DFT results

r2SCAN meta-GGA gives Ti8CoGa2 (Immm) an atomic volume of 16.2 A^3/atom. r²SCAN+rVV10 predicts that C8H8Ag2N6O7S (Cc) has an atomic volume of 11.0 A^3/atom.